In3BiO6 (R3, no. 146), +2% biaxial strain in the (0001) plane, other dimensions held | GGA-PBEsol | calculated band gap 1.64 eV
Al3Ga2InN6 (Cm, no. 8) | HSE06@PBE | calculated band gap 3.17 eV
In2MnZrTe4 (I-42m) | revPBE | calculated band gap 0.18 eV
Pd2GeSi (Pmn21, no. 31), -0.75% uniaxial strain along [001] | r²SCAN | calculated band gap 0.00 eV
SiO2 (Cc, no. 9), -3.6% uniaxial strain along [010] | TPSS | calculated band gap 6.32 eV; vs measured: unstrained SiO2 (phase not stated): band gap = 9.0 eV (300 K)
W2S3Se (P3m1, no. 156), at 3 GPa | GW (G0W0 from PBE) | calculated band gap 1.04 eV
TiGeO4 (Cmmm, no. 65), on the lattice of SnGeO4 | GW (G0W0 from PBE) | calculated band gap 2.10 eV
PdMoSi (F-43m, no. 216) | GGA-PBE | calculated band gap 0.00 eV